1. Ge3Sn (space group P-4m2): GFN1-xTB (tight binding) C44 25.81 GPa, VRH Poisson's ratio 0.355, Vickers hardness HV from an empirical formula 3.245 GPa, isotropic aggregate VP 4.238 km s⁻¹, shear sound speed (polycrystalline) 2.008 km s⁻¹, Debye temperature (elastic) 226.4 K
2. K2Au3 (space group Immm), +3.6% biaxial strain in the (001) plane: DFT-r2SCAN calculated band-gap energy 0.0 eV
3. W3Re (space group Immm), -0.8% uniaxial strain along [010]: DFT-r2SCAN atomic volume 16 Å³/atom
4. SnGeS₂, freestanding sheet: RPBE (remark: doubtful: it relaxed to a cell whose proportions differ from the given one's by over 8%) calculated lowest direct bandgap 2.051 eV
5. NaLaAsI (space group P4/mmm): DFT-PBE (remark: doubtful: the gap is so narrow that the bands may be inverted) conduction-band effective mass 0.14 m0
6. Sn₃Sb₄ (space group I-43d), external pressure of 20 GPa: DFT-PBEsol D(E) averaged from about 0.4 eV below to about 0.4 eV above EF 0.518 states/eV per atom
7. Zn₂SSe (space group P-4m2), (110) in-plane biaxial strain of +2.4%: Stillinger-Weber (force field) (remark: without LO-TO splitting) highest-frequency Γ mode without LO–TO splitting 433 cm⁻¹
8. cubic perovskite potassium lead tribromide (space group Pm-3m): DFT-r2SCAN heat of formation -1.5 eV/atom
9. KSrHfBiO₆ (space group P4/nmm): DFT-PBEsol heat of formation -2.3 eV/atom
10. CrW₂CN₂ (space group Amm2), +0.5% uniaxial strain parallel to [100]: DFT-PBEsol longest C–neighbour distance in the first coordination sphere 2.164 Å, average strain perpendicular to the loading direction -0.098 %
11. Eu₄MgSi₂N₆ (space group Fddd): PBE+U atomic volume 15 Å³/atom
12. Mn₃Co₃S₈ (space group R-3m), (0001) in-plane biaxial strain of +2.4%: DFT-PBE D(E) averaged from about 0.4 eV below to about 0.4 eV above EF 0.582 states/eV per atom, spin polarization near EF 24.91 %, largest on-site spin moment 3.042 Bohr magnetons, strain energy per atom 7.143 meV per atom, average in-plane stress (tensile positive) 3.111 GPa
13. Ba₂ZrPbO₆ (space group P4/mmm), (001) in-plane biaxial strain of +1.2%: AM05 conduction-band effective mass 0.18 m0
14. MgSnGe₂Sb₄ (space group Cm): DFT-PBE D(E) averaged from about 0.2 eV below to about 0.2 eV above EF 0.406 states/eV per atom
15. BiP₃Se₂Te₄ (space group Imm2), external pressure of 4 GPa: DFT-r2SCAN D(E) averaged from about 0.2 eV below to about 0.2 eV above EF 0.505 states/eV per atom
16. Tl₂MnGeTe₄ (space group I-42m), (001) in-plane biaxial strain of -2.4%: DFT-PBEsol ε⊥ (normal to the (001) plane) 1.743 %
17. Ni3Si (space group Pm-3m): PET-OMat-S (machine-learned potential) atomic volume 11 Å³/atom
18. Cs₂ZnS₂ (space group Ibam): DFT (LDA) (remark: doubtful) direction-averaged hole mass mh (harmonic mean) 1.504 m0
19. AgAlOSe (space group R3m): MACE-MPA-0 (machine-learned potential) (remark: doubtful: it includes the strain energy of another functional's geometry) heat of formation -1.1 eV/atom
20. MgCuZn₄O₆ (space group P3m1), +3% biaxial strain parallel to (0001), zero out-of-plane strain: DFT-PBE (remark: doubtful) spin polarization near EF -38.95 %, largest on-site spin moment 0.357 Bohr magnetons
21. Ag₃Cu₃Al₂ (space group R-3m): DFT-r2SCAN (remark: doubtful: it includes the strain energy of another functional's geometry) heat of formation 0.0 eV/atom
22. WCr₃O₈ (space group Cmmm), +1.6% biaxial strain parallel to (001), zero out-of-plane strain: DFT-PBEsol D(E) averaged from about 0.4 eV below to about 0.4 eV above EF 0.287 states/eV per atom, spin polarization near EF 74.87 %, largest on-site spin moment 2.519 Bohr magnetons, average in-plane stress (tensile positive) 7.699 GPa
23. GaAlN₂ (space group P3m1): DFT-PBEsol Hill shear modulus 113.0 GPa, Young's modulus (Voigt–Reuss–Hill average) 284.4 GPa, C11 363.3 GPa, C12 132.7 GPa, C13 97.58 GPa
24. Sn₂PtSe₆ (space group P-3m1), external pressure of 1.5 GPa: PBE+D3(BJ) volume change -3.551 %